Relaxed structures from a DFT study of the reaction H2(g) + CH3* → H* + CH4(g) (exchange with a surface group; the molecule's H atom bonds to the surface group's C atom, and the rest of the molecule stays on the surface) at a surface Ga atom on otherwise clean GaAs(001)-c(4×4)α

They can include metastable forms and reference structures, such as a clean host or a free molecule. Learned potentials proposed many of the starting structures, and made any amorphous part.

A slab (As35CGa27H18), relaxed in r2SCAN+rVV10 with the first 28 atoms held:
81
Lattice="11.2954 0 0 0 11.2954 0 0 0 27.5" pbc="T T F"
H 0.589 0.589 6
H 6.237 0.589 6
H 2.235 2.235 6
H 7.882 2.235 6
H 5.058 5.058 6
H 10.706 5.058 6
H 0.589 6.237 6
H 6.237 6.237 6
H 2.235 7.882 6
H 7.882 7.882 6
H 5.058 10.706 6
H 10.706 10.706 6
As 1.412 1.412 6.994
As 7.06 1.412 6.994
As 4.236 4.236 6.994
As 9.883 4.236 6.994
As 1.412 7.06 6.994
As 7.06 7.06 6.994
As 4.236 9.883 6.994
As 9.883 9.883 6.994
Ga 2.824 0 8.406
Ga 8.472 0 8.406
Ga 0 2.824 8.406
Ga 5.648 2.824 8.406
Ga 2.824 5.648 8.406
Ga 8.472 5.648 8.406
Ga 0 8.472 8.406
Ga 5.648 8.472 8.406
As 9.876 1.437 9.814
As 4.232 1.46 9.823
As 1.46 4.232 9.823
As 7.093 4.206 9.813
As 4.206 7.094 9.813
As 9.889 7.103 9.82
As 1.437 9.875 9.814
As 7.102 9.89 9.82
Ga 0.03 0.03 11.22
Ga 5.693 0.051 11.212
Ga 5.61 5.609 11.177
Ga 0.05 5.693 11.212
Ga 8.598 8.598 11.246
Ga 2.906 2.905 11.279
Ga 8.554 2.886 11.255
Ga 2.885 8.554 11.256
As 7.089 7.089 12.431
As 1.462 1.462 12.599
As 10.009 4.239 12.64
As 4.24 10.009 12.64
As 7.12 1.47 12.656
As 1.47 7.12 12.656
As 4.268 4.269 12.774
As 9.968 9.968 12.757
Ga 8.44 5.658 13.815
Ga 5.658 8.439 13.816
Ga 2.842 0.154 14.125
Ga 8.688 0.29 14.135
Ga 0.151 2.839 14.125
Ga 0.289 8.686 14.137
Ga 5.66 2.749 14.159
Ga 2.747 5.66 14.16
As 9.923 7.051 15.213
As 7.053 9.924 15.211
As 7.114 4.367 15.429
As 4.365 7.113 15.434
As 10.178 1.396 15.709
As 4.231 1.461 15.68
As 1.457 4.229 15.679
As 1.397 10.177 15.711
Ga 9.268 3.554 16.139
Ga 3.557 9.273 16.126
As 8.03 8.03 16.461
As 10.862 5.374 16.799
Ga 6.182 6.18 16.786
As 5.377 10.863 16.795
H 8.653 8.655 17.692
H 7.951 3.2 18.728
C 5.956 5.959 18.718
H 8.6 2.888 18.921
H 5.256 5.142 18.901
H 6.908 5.723 19.193
H 5.554 6.872 19.157

A slab (As35CGa27H18), relaxed in r2SCAN+rVV10 with the first 28 atoms held:
81
Lattice="11.2954 0 0 0 11.2954 0 0 0 27.5" pbc="T T F"
H 0.589 0.589 6
H 6.237 0.589 6
H 2.235 2.235 6
H 7.882 2.235 6
H 5.058 5.058 6
H 10.706 5.058 6
H 0.589 6.237 6
H 6.237 6.237 6
H 2.235 7.882 6
H 7.882 7.882 6
H 5.058 10.706 6
H 10.706 10.706 6
As 1.412 1.412 6.994
As 7.06 1.412 6.994
As 4.236 4.236 6.994
As 9.883 4.236 6.994
As 1.412 7.06 6.994
As 7.06 7.06 6.994
As 4.236 9.883 6.994
As 9.883 9.883 6.994
Ga 2.824 0 8.406
Ga 8.472 0 8.406
Ga 0 2.824 8.406
Ga 5.648 2.824 8.406
Ga 2.824 5.648 8.406
Ga 8.472 5.648 8.406
Ga 0 8.472 8.406
Ga 5.648 8.472 8.406
As 9.876 1.437 9.814
As 4.232 1.461 9.823
As 1.46 4.232 9.823
As 7.094 4.207 9.813
As 4.207 7.094 9.813
As 9.889 7.103 9.82
As 1.437 9.876 9.814
As 7.103 9.89 9.82
Ga 0.03 0.03 11.22
Ga 5.693 0.051 11.212
Ga 5.61 5.61 11.176
Ga 0.051 5.692 11.212
Ga 8.598 8.599 11.245
Ga 2.905 2.905 11.279
Ga 8.554 2.886 11.255
Ga 2.885 8.554 11.255
As 7.089 7.09 12.431
As 1.462 1.462 12.601
As 10.01 4.239 12.64
As 4.24 10.009 12.64
As 7.12 1.471 12.656
As 1.47 7.12 12.656
As 4.268 4.269 12.773
As 9.968 9.968 12.758
Ga 8.442 5.661 13.813
Ga 5.66 8.441 13.816
Ga 2.843 0.154 14.125
Ga 8.687 0.291 14.135
Ga 0.152 2.839 14.127
Ga 0.289 8.686 14.137
Ga 5.66 2.749 14.16
Ga 2.746 5.659 14.159
As 9.924 7.052 15.212
As 7.053 9.925 15.211
As 7.116 4.369 15.426
As 4.366 7.113 15.432
As 10.176 1.397 15.711
As 4.232 1.46 15.681
As 1.458 4.23 15.68
As 1.398 10.176 15.711
Ga 9.269 3.556 16.14
Ga 3.559 9.274 16.126
As 8.032 8.033 16.463
As 10.862 5.377 16.8
Ga 6.177 6.175 16.784
As 5.379 10.862 16.795
H 8.667 8.67 17.684
H 7.991 3.318 18.746
C 5.952 5.937 18.714
H 8.611 2.94 18.914
H 5.362 5.038 18.893
H 5.429 6.793 19.141
H 6.919 5.829 19.206

A slab (As35Ga27H14), relaxed in r2SCAN+rVV10 with the first 28 atoms held:
76
Lattice="11.2954 0 0 0 11.2954 0 0 0 27.5" pbc="T T F"
H 0.589 0.589 6
H 6.237 0.589 6
H 2.235 2.235 6
H 7.882 2.235 6
H 5.058 5.058 6
H 10.706 5.058 6
H 0.589 6.237 6
H 6.237 6.237 6
H 2.235 7.882 6
H 7.882 7.882 6
H 5.058 10.706 6
H 10.706 10.706 6
As 1.412 1.412 6.994
As 7.06 1.412 6.994
As 4.236 4.236 6.994
As 9.883 4.236 6.994
As 1.412 7.06 6.994
As 7.06 7.06 6.994
As 4.236 9.883 6.994
As 9.883 9.883 6.994
Ga 2.824 0 8.406
Ga 8.472 0 8.406
Ga 0 2.824 8.406
Ga 5.648 2.824 8.406
Ga 2.824 5.648 8.406
Ga 8.472 5.648 8.406
Ga 0 8.472 8.406
Ga 5.648 8.472 8.406
As 9.879 1.43 9.813
As 4.231 1.461 9.82
As 1.465 4.231 9.821
As 7.09 4.212 9.812
As 4.214 7.091 9.816
As 9.879 7.11 9.822
As 1.433 9.879 9.812
As 7.107 9.881 9.824
Ga 0.039 0.034 11.234
Ga 5.695 0.05 11.198
Ga 8.544 2.877 11.239
Ga 5.627 5.624 11.191
Ga 0.041 5.691 11.195
Ga 2.878 8.549 11.242
Ga 2.908 2.902 11.283
Ga 8.598 8.602 11.273
As 7.11 7.079 12.491
As 1.449 1.488 12.611
As 7.118 1.46 12.644
As 10.019 4.213 12.607
As 1.454 7.127 12.639
As 4.22 10.021 12.622
As 4.282 4.275 12.773
As 9.967 9.983 12.778
Ga 8.51 5.608 13.84
Ga 5.641 8.478 13.809
Ga 2.831 0.171 14.116
Ga 2.694 5.619 14.117
Ga 0.282 8.683 14.146
Ga 8.714 0.343 14.158
Ga 5.672 2.75 14.151
Ga 0.081 2.828 14.155
As 10.002 6.986 15.245
As 7.043 9.965 15.215
As 4.232 7.165 15.431
As 7.291 4.188 15.451
As 10.164 1.435 15.735
As 4.233 1.475 15.672
As 1.443 4.213 15.653
As 1.379 10.206 15.711
Ga 6.287 6.211 16.099
Ga 3.56 9.383 16.168
As 8.055 8.025 16.374
Ga 9.262 3.446 16.818
As 5.404 10.914 16.827
As 10.956 5.382 16.874
H 8.449 8.442 17.775
H 8.744 3.275 18.278

A slab (As35Ga27H14), relaxed in r2SCAN+rVV10 with the first 28 atoms held:
76
Lattice="11.2954 0 0 0 11.2954 0 0 0 27.5" pbc="T T F"
H 0.589 0.589 6
H 6.237 0.589 6
H 2.235 2.235 6
H 7.882 2.235 6
H 5.058 5.058 6
H 10.706 5.058 6
H 0.589 6.237 6
H 6.237 6.237 6
H 2.235 7.882 6
H 7.882 7.882 6
H 5.058 10.706 6
H 10.706 10.706 6
As 1.412 1.412 6.994
As 7.06 1.412 6.994
As 4.236 4.236 6.994
As 9.883 4.236 6.994
As 1.412 7.06 6.994
As 7.06 7.06 6.994
As 4.236 9.883 6.994
As 9.883 9.883 6.994
Ga 2.824 0 8.406
Ga 8.472 0 8.406
Ga 0 2.824 8.406
Ga 5.648 2.824 8.406
Ga 2.824 5.648 8.406
Ga 8.472 5.648 8.406
Ga 0 8.472 8.406
Ga 5.648 8.472 8.406
As 9.875 1.437 9.814
As 4.232 1.461 9.823
As 1.46 4.232 9.823
As 7.093 4.207 9.813
As 4.206 7.094 9.813
As 9.889 7.103 9.821
As 1.436 9.875 9.814
As 7.103 9.89 9.821
Ga 0.03 0.03 11.219
Ga 5.694 0.052 11.212
Ga 5.61 5.611 11.176
Ga 0.052 5.694 11.212
Ga 8.598 8.598 11.247
Ga 2.905 2.905 11.279
Ga 8.553 2.885 11.255
Ga 2.884 8.553 11.255
As 7.089 7.089 12.433
As 1.461 1.461 12.599
As 10.01 4.239 12.638
As 4.239 10.01 12.637
As 7.12 1.471 12.658
As 1.471 7.12 12.658
As 4.27 4.27 12.772
As 9.969 9.969 12.757
Ga 8.442 5.657 13.815
Ga 5.657 8.442 13.815
Ga 2.843 0.152 14.124
Ga 8.688 0.289 14.137
Ga 0.153 2.842 14.124
Ga 0.289 8.687 14.137
Ga 5.657 2.749 14.16
Ga 2.749 5.658 14.16
As 9.925 7.051 15.213
As 7.05 9.925 15.212
As 7.118 4.364 15.433
As 4.364 7.118 15.433
As 10.177 1.396 15.711
As 4.228 1.461 15.678
As 1.461 4.228 15.679
As 1.396 10.178 15.711
Ga 9.278 3.558 16.134
Ga 3.558 9.279 16.134
As 8.028 8.03 16.457
As 10.869 5.377 16.798
Ga 6.194 6.195 16.757
As 5.377 10.869 16.798
H 8.636 8.638 17.703
H 6.043 6.043 18.286
